Simulation summary

PBEsol on HSE06 geometries run on tetragonal SrTiO3 [I4/mcm], Re_Ti center, charge +1, spin 1, about C1 symmetry, nucleus: O with 2 Ti at 1.88 to 2.03 Å and 2 Sr at 2.74 Å, 4.37 Å from the atom with the most spin, mean of 2 alike (remark: some of the distortion may be the host's own) finished: ¹⁷O A_iso = -0.38 MHz, anisotropic ¹⁷O hyperfine coupling constant b (A∥ = a + 2b) = -0.77 MHz, CQ(¹⁷O) = -0.43 MHz, spin density integrated over the atom's Voronoi cell = 0.010 electrons
DFT (PBEsol) run on bare Mo(110) surface, band of the umbrella of CH3 bonded to C (one mode per cell) at the reacting site after the step Pt(MeCp)Me3 → Pt(MeCp)Me2* + Me*, cell area 1.1 nm² (remark: not checked against measurements; other bonds also changed, which the equation doesn't show; the product may have lower forms) finished: per-cell infrared absorption intensity for light polarized normal to the surface = 1.4 km/mol
HSE06 ΔSCF on r²SCAN+rVV10 geometries run on amorphous HfO2 surface at a coverage of 6.7 OH per nm², surface O atom (bonded to 2 Hf, and to Hf of the adsorbate; 0.8 Å below the adsorbate-free surface's top heavy atom) beside reacted Hf(NEtMe)4 (turned into C12H33HfN4 (with H from the slab, on O)), coverage = 0.42/nm2 (remark: its lab check passed, but had no case like this; one small patch, and a learned potential made the glass; other products may be lower) finished: BE(O 1s) relative to E_vac of the surface prior to adsorption (single-line experimental calibration) = 534.44 eV, O 1s binding energy shift relative to the substrate peak = 0.09 eV
DFT (r2SCAN) run on interfacial Hf in the Cu(111)/N-TaN(0001) coincidence interface (N-terminated TaN, WC structure type), solute on an Cu site, 0.5 Å from the interface, 0.66 nm²/solute, 4:3 matched surface cells, rotated 30°, TaN strained by -0.6%/-0.6% (remark: not checked against measurements; an idealized interface, with no sites tried inside the TaN; may depend strongly on the coverage; the two sides sheared, so it depends on the coverage) finished: ΔE_seg (bulk Cu substitutional reference, negative = exothermic segregation) = -3.06 eV
harmonic transition-state theory on r²SCAN+rVV10//rev-vdW-DF2 run on reaction Ta(NH2)Cp2* + H* → Ta(NH2)(Cp)* + CpH* on N-terminated ε-TaN(10-11) (remark: the same calculation in rev-vdW-DF2 missed its lab check on barriers; only an estimate, as no saddle converged) finished: lg(kf/s⁻¹) at 200 °C, site-normalised, unit coverages = -8.1, lg(kf/s⁻¹) at 300 °C, site-normalised, unit coverages = -4.4, lg(kf/s⁻¹) at 400 °C, site-normalised, unit coverages = -1.8, log10(k_rev/s⁻¹) at 300 °C, per site at unit coverages = -8.2
r²SCAN on HSE06 geometries run on 2H-AlN, B_Al-Zr_Al, charge 0, spin 1/2, about C1 symmetry, nucleus: Al with 4 N at 1.89 to 1.91 Å, 5.31 Å from the atom with the most spin finished: spin density integrated over the atom's Voronoi cell = 0.005 electrons
DFT (r2SCAN) run on zinc-blende InP, N_P-V_P, charge +1, atom: P with 4 In at 2.54 to 2.60 Å, 4.1 Å from the defect finished: ground-state q_Bader(P) = -0.82 e, Bader charge difference Δq of P (defective minus pristine crystal) = 0.00 e
rev-vdW-DF2 run on IrF2* + H* → IrF* + HF* step on the (100) surface of Ir (remark: this method puts whole depositions too far uphill) finished: reaction energy with each species adsorbed separately = -0.21 eV
r²SCAN+rVV10 run on NH2/NH-terminated β-Si3N4(0001) (6.0 NH2 nm⁻², 6.0 NH nm⁻²), band of the N-H stretch of NH bonded to two Si (one mode per cell) at the reacting site after the step N-H* + B2H6 → N-B2H5* + H2, cell area 1.5 nm² (remark: such values missed their lab check in r2SCAN+rVV10; the product may have lower forms) finished: harmonic normal-mode frequency = 3513 1/cm, anharmonic wavenumber estimated from a Morse potential = 3352 1/cm, harmonic wavenumber ν̃ of the deuterated analogue (D instead of H) = 2566 1/cm
LC-ωPBE-D3(BJ)/SMD//B3LYP-D4 with no outer waters run on aqueous conversion of [V(C3H2O4)(H2O)4]⁺ (octahedral, triplet, ligand bound by 2 carboxyl O) to [V(C3H3O4)(OH)(H2O)3]⁺ (octahedral, triplet, ligand bound by 2 carboxyl O, protonated at carboxyl O), balanced by liquid water; ligand, in any protonation state: malonate (remark: not checked against measurements) finished: ΔG⦵ at 25 °C = 17.1 kJ mol⁻¹
DFT (r2SCAN) run on OsAl [Pm-3m], vacancy-mediated Mn diffusion, substitutional on the Al site, paired with V_Al (remark: not checked against measurements; in the lowest pair an atom of Os has filled the Al vacancy and left its own site empty) finished: binding energy of the solute–vacancy pair (positive values mean binding) = 0.00 eV
r²SCAN+rVV10 run on pristine W(110), surface W atom (bonded to H and 10 W, and to C of the adsorbate; level with the adsorbate-free surface's top heavy atom; one of 4 alike) beside the adsorbed product of the step ZnEt* → Zn* + Et* (earlier: ZnEt2 dissociates at its bond to Et), coverage = 0.88/nm2 (remark: the product may have lower forms) finished: W–H bond length = 2.15 Å, shortest W–W bond = 2.68 Å, maximum W–W bond length = 3.17 Å, surface–adsorbate W–C bond length = 2.45 Å
HSE06 on r²SCAN geometries run on amorphous In-Zn oxide (In:Zn = 1:5), Zn atom (bonded to 4 O; 3.76 Å from the defect) at an O vacancy (charge 0; the missing O was bonded to 1 In and 3 Zn; nearest metals Zn at 1.7 Å, Zn at 1.9 Å, Zn at 2.0 Å, In at 2.6 Å and Zn at 3.1 Å) (remark: such values missed their lab check; a learned potential made the glass; it may ionize in a larger cell) finished: ⁶⁷Zn C_Q = 14.9 MHz
r²SCAN+rVV10 run on a shorted capacitor of polar (Pca21) Hf0.5Zr0.5O2 (001) between TaC(110) electrodes, 8 cation planes thick, ordered alloy, rock-salt TaC strained to fit the film, abrupt single-domain model, polarization counted from cubic fluorite (remark: not checked against measurements) finished: polarisation perpendicular to the film for its central atomic structure at E = 0, relative to Fm-3m fluorite = 42.2 μC/cm2, electric displacement field (D) at the film midplane = 39.1 μC/cm2, relative change in out-of-plane lattice spacing from bulk to film center at the same in-plane lattice = 0.4 %, mean out-of-plane polar cation–anion displacement δz in the bulk crystal = 0.29 Å
r²SCAN on r²SCAN+rVV10 geometries run on LaAlO3 in the amorphous state, reaction La-O + HBr → La-Br + H-O of one molecule with one La-O bond, one La–O bond (2.45 Å, chosen for a low saddle-point energy), La under attack 7-fold coordinated by O, leaving O shared by 1 Al and 2 La at 96° and 122° to the bond (remark: the same calculation in r2SCAN+rVV10 missed its lab check on reaction energies; a learned potential made the glass; other bonds change too; the search is unsure in glasses with a metal; the molecule falls apart with no barrier; the attacked bond doesn't fully break; includes a lasting rearrangement of the glass) finished: ΔE_rxn (vs. free molecule + empty glass, negative = favourable) = -0.58 eV
DFT (PBEsol) run on a (111) superlattice of perovskite BaTiO3 and CaTiO3, 1 and 1 cation planes in turn, stress-free, space group R3 (remark: not checked against measurements) finished: computed Eg = 2.6 eV
DFT (r2SCAN) run on cubic Y2O3 [Ia-3], Zr_Y center, Y site with 6 O ligands, mean bond length 2.28 Å, net spin moment 1 μB when the charge is 0 and 0 μB when it is -1, metastable geometry at charge -1 (remark: such values missed their lab check) finished: relaxation energy in charge state 0, from the equilibrium geometry of charge state -1 = 0.96 eV, SHR in charge state 0, from the geometry of charge state -1 = 28, effective phonon energy at charge 0, 0/-1 configuration coordinate = 28 meV, effective phonon energy at charge -1, 0/-1 configuration coordinate = 29 meV
HSE06 ΔSCF on r²SCAN+rVV10 geometries run on amorphous Ta2O5 surface at a coverage of 4.7 OH per nm², surface O atom (bonded to Ta, and to Ta of the adsorbate; 1.0 Å below the adsorbate-free surface's top heavy atom) beside the adsorbed product of the step O-H* + TaCl5 → O-TaCl4* + HCl, coverage = 0.79/nm2 (remark: its lab check passed, but had no case like this; one small patch, and a learned potential made the glass; the surface is metastable, as it has a lower form; the product may have lower forms) finished: BE(O 1s) relative to E_vac of the surface prior to adsorption (single-line experimental calibration) = 535.98 eV, O 1s binding energy shift relative to the substrate peak = 0.67 eV
LAK on r²SCAN geometries run on amorphous Ga-Zn oxide (Ga:Zn = 2:1), Ga atom (bonded to 4 O; 3.86 Å from the defect) at an O vacancy with two H 3.4 and 5.8 Å away (charge +2; as one H on metal and a hydroxyl; the missing O was bonded to 2 Ga and 1 Zn; the metals nearest to the vacant site are Ga at 1.7 Å, Ga at 2.0 Å, Zn at 2.2 Å, Ga at 3.3 Å and Zn at 3.4 Å) (remark: such values missed their lab check; a learned potential made the glass; includes a lasting rearrangement of the glass) finished: C_Q(⁷¹Ga) = 22.1 MHz
r²SCAN+rVV10 run on InF3(01-12), reaction In* + 3 F* + en(g) → In vacancy + InF3(en)(g) (en = ethylenediamine) at a top In atom (originally bonded to 6 F), 1.17 nm² cell (remark: not checked against measurements) finished: overall reaction energy per atom removed = 2.78 eV
DFT-LDA run on polar o-ZrO2 (Pca21) with 12.5% Al on the cation sublattice in adjacent-site clusters and 3.12% compensating vacancies on the O sublattice, Zr28Al4O62 supercell, cell shape and volume relaxed to zero stress (remark: not checked against measurements; uncertain, as one strain is very soft) finished: K_VRH = 167 GPa, VRH shear modulus = 85 GPa
r²SCAN+rVV10 on rescaled r²SCAN geometries run on Ni2Al3 [P-3m1], Br bound to the Ni vacancy, Ni vacancy creation plus Br insertion beside 7 Al, chemical potentials set by Br2 gas and pure nickel (remark: not checked against measurements) finished: dissolution energy neglecting zero-point vibrations = 3.83 eV, impurity solution energy after r2SCAN zero-point correction = 3.85 eV
r²SCAN on r²SCAN+rVV10 geometries run on HfS2 (P-3m1) with Cl on 1.04% of the S sites (3.1×10²⁰ cm⁻³), bulk layered crystal, periodic array of neutral dopants, at the undoped r2SCAN+rVV10 lattice (remark: not checked against measurements) finished: spin-orbit correction to the Fermi energy measured from the conduction band minimum of the undoped host with rigid bands at the same electron density = 0.000 eV
HSE06-D3(BJ)//r²SCAN+rVV10 run on clean (010) face of beta-Ga2O3, etch step *GaF + HF(g) → *GaF-F + H (on 1 O), where F is shared with Ga (HF splitting its H-F bond; once the site has reacted with 1 HF), 1.37 nm² surface cell (remark: not checked against measurements; other bonds change too; the surface is metastable, as it has a lower form) finished: energy of the same dissociation from the separated reactants to its lowest product found, which may be bonded otherwise than in the equation = -1.68 eV
r²SCAN on HSE06 geometries run on HfZrO4 [Pc], Sc on Hf's site next to Y on Hf's site, polar orthorhombic phase, Hf and Zr in alternate (001) planes, charge -1, spin 1/2, about C1 symmetry, nucleus: Zr with 7 O at 2.04 to 2.24 Å, 2.14 Å from the atom with the most spin (remark: this charge is never the stable one) finished: e²qQ/h (⁹¹Zr) = 17.1 MHz, spin density integrated over the atom's Voronoi cell = -0.009 electrons
ωB97M-V/C-PCM//B3LYP-D4 run on aqueous oxidation of the Ge-H bond of GeH3-H by H2O2 with F⁻, microsolvated by 3 additional waters, 1 M etchant with its components preassociated, oxidation in a single step (remark: this method missed its lab check) finished: free energy of the pre-reaction complex with respect to the isolated reactants at 25 °C = 27.6 kJ mol⁻¹, ΔGPC relative to isolated reactants (T = 25 °C) = -332.4 kJ mol⁻¹
DFT (r2SCAN) run on Zn replacing Hf near the interface of an amorphous HfO2 layer on amorphous In3GaZn2O8, 0.1 Å into the amorphous In3GaZn2O8 from interface 1, at a site bonded to 6 O, Fermi level at the VBM of amorphous In3GaZn2O8, against hcp Zn and hcp Hf (remark: one site in one model; not checked against measurements) finished: defect formation energy in charge state 0 = 8.52 eV, defect formation energy in charge state -1 = 9.18 eV, defect formation energy in charge state -2 = 9.49 eV
PW6B95-D3(BJ)//ωB97X-D3(BJ) run on gas-phase conversion of Ru(OH)F4 to Ru(OH)2F3 via protonolysis by H2O with release of HF (remark: the same calculation in ωB97M-V missed its lab check on activation energies; spin-contaminated) finished: ΔH‡ (298 K, doublet path, vs. separated reactants) = 0.6 kJ mol⁻¹
DFT (r2SCAN) run on SiC [P63mc], O interstitial at the C-core 90° basal Shockley partial dislocation, 4H polytype, Burgers vector 1/3⟨1-100⟩, line along ⟨11-20⟩, glide plane (0001), core structure: glide set, with the single-period reconstruction, one defect per 12.3 Å of line (remark: this method missed its lab check in Si; the core shifts or is rebuilt, so it depends on the defects' spacing) finished: defect–dislocation binding energy at EF = EV + 0.51 eV, positive for attraction = 6.35 eV, defect–dislocation binding energy at EF = EV + 2.07 eV, positive for attraction = 4.43 eV
rev-vdW-DF2//r²SCAN+rVV10 run on clean Ge(001)-(2×1) apart from the reaction site, reaction SiHCl2* → SiHCl* + Cl* (decomposition of an adsorbed fragment; the group's Cl moves to a surface Ge atom that is bonded to its site, and its Si atom bonds to a surface Ge atom that is bonded to its site) at neighbouring atoms of two dimers in one row (Ge-SiHCl2 and Ge-H), 2.56 nm² surface cell (remark: not checked against measurements; a state with two lone dangling bonds may have a lower, spin-polarized form; the reference surface relaxed to a lower form) finished: energy change of the reaction = 0.53 eV
rev-vdW-DF2 run on the reaction Si3H8* → SiH3SiHSiH3* + H* on Ru/Si-terminated CsCl-type RuSi(110) precovered with 12.3 O per nm², 0.97 nm² cell (remark: this method missed its lab check on clean surfaces' barriers; the layer has a lower arrangement that the search missed; the barrier may be too high, as the path starts above the reactants' lowest state; the surface itself rearranges; counts from the reactant's rearranged layer; the top may be too high, as its layer is in a higher form than the reactant's; the search may have missed a lower arrangement of the layer; may include a further rebuilding of the surface; a lower path, on which other bonds change too, may exist; any barrier to entering the layer is left out) finished: ETS relative to the gas-phase reactant = 0.07 eV
PBEsol on r²SCAN geometries run on IrSi [Pnma], Cd_Ir center, rich limits from the elemental reference phases or the onset of spontaneous vacancy formation, neglecting secondary compound phases (remark: not checked against measurements) finished: dissolution energy of Cd from bulk Cd (Ir-rich) = 1.78 eV, dissolution energy of Cd from bulk Cd (Si-rich) = 0.32 eV